Simulation summary

4H-SiC [P63mc], C on Si's site next to C on Si's site, 4H polytype, charge +2, on the Si site with 4 C at 1.88 to 1.89 Å by DFT (r2SCAN) (remark: such values missed their lab check) => initial-state C 1s binding-energy shift from the perfect crystal (one atom 1.5 Å from the defect's centre) 3.34 eV, initial-state C 1s binding-energy shift from the perfect crystal (mean over 2 atoms 1.7 Å from the defect's centre) 4.53 eV, initial-state C 1s binding-energy shift from the perfect crystal (one atom 2.1 Å from the defect's centre, the lower in value of 2 sorts there) 1.95 eV, initial-state C 1s binding-energy shift from the perfect crystal (one atom 2.1 Å from the defect's centre, the higher in value of 2 sorts there) 2.03 eV, initial-state C 1s binding-energy shift from the perfect crystal (one atom 2.4 Å from the defect's centre, the lower in value of 2 sorts there) 1.60 eV, initial-state C 1s binding-energy shift from the perfect crystal (one atom 2.4 Å from the defect's centre, the higher in value of 2 sorts there) 1.70 eV
C [Fd-3m], Be on C's site, charge -2 by DFT (r2SCAN) (remark: such values missed their lab check; one k-point can split like atoms by about 0.3 eV) => initial-state C 1s binding-energy shift from the perfect crystal (mean over 4 atoms 1.6 Å from the defect's centre) -4.34 eV, initial-state C 1s binding-energy shift from the perfect crystal (mean over 11 atoms 2.5 Å from the defect's centre) -1.85 eV